Calculated properties

Formula	Symmetry	Case	Functional	Remark	Result
CaPuO4	R-3m	(11-20) surface, 3.8 Å film	r²SCAN	-	E_vac − E_VBM 4.59 eV
(112̄0) SrCoO₆At surface	P312, #149	5.2 Å film	PBEsol	doubtful: the gap is so narrow that the bands may be crossed or inverted	computed minimum direct energy gap 0.132 eV
Mg14MnGa	P-6m2	neutral N interstitial, 48-atom cell	HSE12	doubtful	total magnetic moment per cell 12.9 μB
MgY2Ni9	C2/m	Hf substituting for Y, 1 in 6	HSE06	-	DOS within ~0.4 eV of EF 0.308 states/eV per atom; spin polarisation of the electronic states near the Fermi level 23.25 %; total magnetic moment per cell 18.07 μB; largest on-site spin moment 0.993 μB
(0 1 0) Hf₂RuPdBi₂ surface	I4̄2d, #122	4.5 Å film	PBEsol	-	surface energy σ 1.36 J/m2
Zr₅Pb₃	P6₃/mcm, #193	neutral Pb vacancy (V_Pb), 32-atom cell	r²SCAN	-	DOS within ~0.4 eV of EF 0.730 states/eV per atom
ordered CaAs₁.₇₅P₀.₂₅	Cm, #8	-	AM05	doubtful: it includes the strain energy of another functional's geometry	enthalpy of mixing ΔH_mix from the P21/m end members CaAs₂ and CaP₂ 5.266 meV per atom
(0 1 0) CrPtNi₃ surface	C2/m, #12	7.2 Å film	PBEsol	-	DOS within ~0.2 eV of EF 1.612 states/eV per atom
(0001) hexagonal gadolinia surface	-	17.5 Å film	PBEsol	-	E_vac − E_VBM 5.85 eV
AuCu₂	I4/mmm, #139	Ag-on-Au substitution (Ag_Au), 6.25% Ag	r²SCAN	-	⟨d⟩ from the doped site to its 14 NNs 2.790 angstrom; relative change in volume per atom -0.122 %
TiMnIrZn	-	(110) surface slab, about 8 Å thick, with Zr for the outermost Ti	r²SCAN	-	magnetic moment 0.77 μ_B/atom
Hf₆CuAs₂	P31m, #157	-	r²SCAN	-	DOS within ~0.4 eV of EF 0.613 states/eV per atom
Pt8Ag	P-31m	(0001) surface, 13.6 Å film	PBEsol	-	E_vac − EF 5.80 eV
(1 0 0) GdCuO₃ surface	Pnma, #62	6.2 Å film	PBEsol	-	avg. NN distance rNN 1.912 angstrom; geometric slab thickness excluding atomic radii 4.853 angstrom; min. internuclear distance 1.812 angstrom
Ti3NiS6	R-3	Pt substituting for Ti (site 2 of 2), 8.33% Pt	r²SCAN	-	DOS within ~0.4 eV of EF 0.490 states/eV per atom
(1 0 0) ZrGaSe surface	P4/nmm, #129	7.3 Å film	r²SCAN	-	avg. NN distance rNN 2.652 angstrom; geometric slab thickness excluding atomic radii 6.139 angstrom; min. internuclear distance 2.587 angstrom
Sn2Si3Ge5	Cm	-	r²SCAN	-	computed max. energy gap near EF 0.363 eV; computed highest occupied to lowest unoccupied eigenvalue gap 0.363 eV
HfSn₃S₂Se₆	P2/m, #10	P-on-S substitution (P_S), 1 in 4	MS-B86bl	-	total magnetic moment per cell 0.926 μB; largest on-site spin moment 0.266 μB
molybdenum mononitride (MoN)	P3m1, #156	Pb-on-Mo substitution (Pb_Mo), 1 in 18	HSE06	-	ΔE_sub 4.79 eV
TiTaCN	R3m, #160	neutral B in an interstitial position (Bᵢ), 28-atom cell	r²SCAN	-	max. displacement of host atoms 0.591 angstrom
HfRuPdGa	I4̄m2, #119	-	WC	-	DOS within ~0.2 eV of EF 0.278 states/eV per atom; mean Fermi speed 6.716 10⁵ m/s
Ti₃Nb₂MoSi₂	C2, #5	-	PET-MAD-S 1.6 (machine-learned potential)	-	enthalpy of formation -0.50 eV atom⁻¹
(112̄0) SrLaAsS surface	R3m, #160	4.3 Å film	SCAN	-	electron affinity (EA) 2.13 eV
MnFe₂Ni₄Ga	Amm2, #38	-	WC	-	DOS within ~0.4 eV of EF 1.020 states/eV per atom; spin polarisation of the electronic states near the Fermi level -27.17 %; largest on-site spin moment 2.858 μB
NbMo₃Se₆Te₂	P1, #1	As-on-Te substitution (As_Te) (next to 1 Mo and 2 Nb), 1 in 4	HSE06+D3(BJ)	doubtful: the average over energy may be far from the value at the Fermi level itself, and can even change the other way	DOS within ~0.4 eV of EF 0.186 states/eV per atom
Mg₂CdHgSe₄	Cm, #8	-	N12	-	longitudinal sound velocity vl (polycrystalline) 3.651 km s⁻¹; vt (polycrystal) 1.773 km s⁻¹; Debye temperature (elastic) 197.1 K
In₃GaAs₂Sb₂	Pmm2, #25	Pb-on-In substitution (Pb_In) (site 2 of 2), 1 in 12	PET-OMat-S (machine-learned potential)	-	ΔE_sub 0.77 eV
Ag₅InSn	P4/mmm, #123	-	r2SCAN+SOC	-	DOS within ~0.4 eV of EF 0.363 states/eV per atom
Pt6PdSn	P4/mmm	-	LDA	-	DOS within ~0.4 eV of EF 1.023 states/eV per atom
Ti₃VAl₂C₂	P3̄m1, #164	-	PBEsol	-	DOS within ~0.4 eV of EF 0.451 states/eV per atom; G_VRH 119.3 GPa; polycrystalline Young's modulus (Hill) 283.9 GPa; elastic stiffness constant C11 307.7 GPa; elastic stiffness constant C12 64.24 GPa; elastic stiffness constant C13 86.23 GPa
kesterite-type copper zinc tin sulfide	-	Mo-on-Zn substitution (Mo_Zn), 1 in 4	HSE06	doubtful: a missing or small moment may come from starting with too little spin, or none	computed max. energy gap near EF 0.476 eV; computed highest occupied to lowest unoccupied eigenvalue gap 0.446 eV; total magnetic moment per cell 0.001 μB; largest on-site spin moment 0.019 μB
Ca2PdCuAl4	Amm2	neutral Al vacancy (12-fold site), 32-atom cell	r²SCAN	-	DOS within ~0.4 eV of EF 0.409 states/eV per atom